Computed values

Calculations on hexafluorobutadiene adsorbed on Ru(0001), with a quarter layer of O in hcp hollows (2×2) (coverage 0.99 per nm², intact) with rev-vdW-DF2 (remark: at best metastable, as a reacted form is lower in r2SCAN+rVV10; a bond of the surface opens) yield a length of the shortest adsorbate-to-surface C-Ru bond of 2.11 Å.